clean nickel (111) surface, ordered monolayer of the phosphonic acid C18H39O3P (R-PO(OH)2 → RPO3* + H2, R = octadecyl), 4.81 molecules per nm², 1 per cell by optB88-vdW on rev-vdW-DF2 geometries (remark: not checked against measurements; uncertain by about 0.2 μB) => adsorbate-induced shift in the spin moment of the FM slab 0.6 μB per molecule